Simulation summary

Compound; Symmetry; Case; Functional; Remark; Result
Cl at an O vacancy near the interface of a HfO2/SiO2 stack on Si(001); -; 0.1 Å into the amorphous SiO2 from interface 1, the upper (001) face of Si against SiO2; TASK; "one site in one model; one charge is only metastable; the passivant doesn't stay bonded at the defect; its depth differs with its charge; the same calculation in HSE06 missed its lab check"; +1/-1 CTL with respect to the VBM of Si -1.22 eV
bare Ti(0001); -; "C atom (in C2H6N; bonded to 3 H and N) of reacted SiMe2(NMe2)2 (split into C4H10NSi (on Ti), 2 × H (on Ti) and C2H6N (on Ti)), coverage 0.84 per nm²"; r²SCAN ΔSCF on r²SCAN+rVV10 geometries; "its lab check passed, but had no case like this; other products may be lower"; C 1s core-level binding energy relative to EF (calibrated against one experimental peak) 285.67 eV
amorphous GaZnO_x (Ga/Zn = 1/1); -; "10 non-hydroxyl O atoms (those within 4 Å of the defect) at interstitial H (charge +1; as a hydroxyl; nearest metals Zn at 2.3 Å, Zn at 2.3 Å, Ga at 2.4 Å, Zn at 2.5 Å and Ga at 3.0 Å)"; r²SCAN; "not checked against measurements; a learned potential made the glass; without the cell's charged background, about 0.2 eV higher per unit of positive charge"; average O 1s XPS binding-energy shift (initial-state approximation, referenced to the same atoms without the defect) 0.22 eV
wurtzite AlN; P63mc; Hf on Al's site next to O on N's site, charge -1, spin 1/2, about Cs symmetry, nucleus: N with 3 Al at 1.86 to 1.89 Å and 1 Hf at 2.09 Å, 2.09 Å from the atom with the most spin, mean of 2 alike; DD-PBE0 on HSE06 geometries; -; "¹⁴N isotropic hyperfine coupling constant 0.74 MHz; axial part b of the ¹⁴N hyperfine interaction (A∥ = a_iso + 2b) 1.34 MHz; CQ(¹⁴N) -0.83 MHz; spin density integrated over the atom's Voronoi cell 0.042 electrons"
AuAl2 (purple plague); Fm-3m, no. 225; unsupported (100) film with a thickness of 0.5 nm, made, 3 atomic layers, both faces Al-terminated, 300 K, current along [001]; RPBE on rescaled r²SCAN geometries; not checked against measurements; "Sharvin conductance per unit width with EF shifted by -0.2 eV 5.40 G₀/nm; Sharvin conductance per unit width with EF shifted by -0.1 eV 5.97 G₀/nm; Sharvin conductance per unit width with EF shifted by +0.1 eV 6.90 G₀/nm; Sharvin conductance per unit width with EF shifted by +0.2 eV 6.86 G₀/nm"
protolytic elimination of C2H6 from GaH(C2H5)2 + H2 to form GaH2(C2H5) in the gas phase; -; -; r²SCAN-D4//ωB97X-D3(BJ); the same calculation in ωB97M-V missed its lab check on activation energies; ΔH‡(298 K) relative to separated reactants on the singlet surface 104.8 kJ/mol
PdSi (palladium monosilicide); Pnma, no. 62; MnP-type structure, axes b < a < c, in shear on (001) along [010], other stresses relaxed; PBEsol; -; "Cauchy shear stress τ under 1.4% shear deformation 1.21 GPa; Cauchy shear stress τ under 3.5% shear deformation 3.00 GPa; Cauchy shear stress τ under 7% shear deformation 5.69 GPa; Cauchy shear stress τ under 10.5% shear deformation 7.19 GPa"
reaction Co(acac)2* → Co(CH3C(O)CHC(CH2)O)(acac)* + H* on Co/Si-terminated CoSi(100) precovered with 10.2 H per nm²; -; 1.56 nm² cell, acac: acetylacetonate; harmonic transition-state theory on r²SCAN+rVV10//rev-vdW-DF2; "the same calculation in rev-vdW-DF2 missed its lab check on clean surfaces' barriers; the slab's lower magnetic state isn't used; may be too fast, as any rise to the separated fragments isn't counted; may be bound too weakly, as this method favours another spin"; "200 °C forward rate constant, log10(k/s⁻¹) -1.5; 300 °C forward rate constant, log10(k/s⁻¹) 0.8; 400 °C forward rate constant, log10(k/s⁻¹) 2.5; log₁₀ of the reaction probability per gas-surface collision at 300 °C, without blocking by the layer -7.0"
ordered Hf0.5Zr0.5O2; Pc, no. 7; Ga at the Hf position adjacent to an O-site vacancy (Ga_Hf–V_O), polar orthorhombic phase, Hf and Zr in alternate (001) planes, charge 0, spin 1/2, on the O site with 2 Hf and 1 Zr at a mean 2.11 Å, about C1 symmetry, nucleus: Zr with 6 O at 2.01 to 2.19 Å, 3.98 Å from the atom with the most spin; HSE06; "this charge is never the stable one; the isotropic part is numerically unsure by about 3 MHz; the isotropic part lacks core polarization"; "⁹¹Zr principal hyperfine coupling constant of smallest magnitude -13.5 MHz; ⁹¹Zr principal hyperfine coupling constant of intermediate magnitude -14.3 MHz; largest-magnitude principal value of the ⁹¹Zr hyperfine tensor -23.3 MHz"
gas-phase dissociation NbF4(OtBu) → NbF4 + OtBu; -; -; r²SCAN-D4//ωB97X-D3(BJ); not checked against measurements; BDE at 0 K 4.13 eV
La2O3(0001) (hexagonal phase, clean surface); -; "Si atom (in Cl4Si2; bonded to 2 Cl and Si, and to O of the surface; one of 2 alike) of reacted Si2Cl6 (split into Cl4Si2 (on La and O) and 2 × Cl (on La)), coverage 0.83 per nm²"; PBEsol ΔSCF on r²SCAN+rVV10 geometries; "its lab check passed, but had no case like this; other products may be lower; a little less sure, as it converged slowly"; binding energy Eb of the silicon 2p3/2 level with respect to the vacuum level of the surface without adsorbates (calibrated to one measured line) 106.56 eV
Ga2O3 with an amorphous structure; -; "O atom (bonded to 4 Ga; 3.70 Å from the defect) at an O vacancy (charge +2; the missing O was bonded to 3 Ga; nearest metals Ga at 1.9 Å, Ga at 2.4 Å, Ga at 2.7 Å, Ga at 3.0 Å and Ga at 3.2 Å)"; LAK on r²SCAN geometries; "such values missed their lab check; a learned potential made the glass"; oxygen-17 quadrupolar coupling C_Q -2.45 MHz
amorphous In-Ga-Zn oxide (In:Ga:Zn = 1:3:2); -; "O atom (bonded to 1 In and 2 Zn; 2.23 Å from the defect) at interstitial H (charge -1; as a hydroxyl; nearest metals Ga at 2.4 Å, Ga at 2.7 Å, Ga at 2.7 Å, Zn at 2.7 Å and Zn at 2.7 Å)"; LAK on r²SCAN geometries; "such values missed their lab check; a learned potential made the glass; metals trap two of the electrons, and in HSE06 such forms are almost never as stable as charge +1; includes a lasting rearrangement of the glass"; oxygen-17 quadrupolar coupling C_Q -2.27 MHz
C-type yttrium oxide; -; Ca at the Y position adjacent to a H interstitial defect (Ca_Y–H_i), charge -1, spin 1/2, on the Y site with 6 O at a mean 2.28 Å, about C1 symmetry, nucleus: H with 1 O at 2.09 Å and 4 Y at 2.32 to 2.58 Å, part of the defect and with the most spin; DD-PBE0 on HSE06 geometries; this charge is never the stable one; "isotropic hyperfine constant a of the ¹H nucleus 1059 MHz; T(¹H) (A∥ = A_iso + 2T) -1.76 MHz; spin density integrated over the atom's Voronoi cell 0.585 electrons"
amorphous-phase Al2SiO5; -; reaction Si-O + H2 → Si-H + H-O of one molecule with one Si-O bond, at one 1.61 Å bond picked for a low product, with the attacked Si bonded to 4 O, and the leaving O to 1 Si and 1 Al at an angle of 113° to the bond; transition-state theory on r²SCAN+rVV10; "not checked against measurements; a learned potential made the glass; other bonds change too; may be several orders of magnitude too high; the search is unsure in glasses with a metal; the highest of 2 saddles; no tunnelling or back reaction"; "decadic logarithm of the rate coefficient in s⁻¹ for a molecule in the site neighbouring the bond at 25 °C -18.5; log10 of the reaction rate per bond in s⁻¹ at 25 °C, in equilibrium with the gas at 1 bar -22.0"
the reaction [CH3][N]1[SiH]2[N]([CH3])[C]12[CH3]* → cyclo[C(CH3)N(CH3)SiHN(CH3)]* on Ni/Si-terminated NiSi(010) (axes b < a < c); -; -; harmonic transition-state theory on rev-vdW-DF2; "this method missed its lab check on barriers; a pose with a barely broken bond is lower; it probably has a faster way to split; an earlier saddle may be higher; further bonds break past the saddle"; "200 °C forward rate constant, log10(k/s⁻¹) 13.0; 300 °C forward rate constant, log10(k/s⁻¹) 13.0; 400 °C forward rate constant, log10(k/s⁻¹) 12.9"